First-principles data

TaB₂ (space group R3̄m, rhombohedral) / PET-OMat-S (machine-learned potential) / minimum optical phonon frequency ω_min at the Γ point (imaginary modes negative): 145.4 cm-1
HgCsCl₃ (space group Pm3̄m, cubic), same cell size and shape as CsPbCl₃ / DFT (PBEsol) / minimum optical phonon frequency ω_min at the Γ point (imaginary modes negative): -35.53 cm-1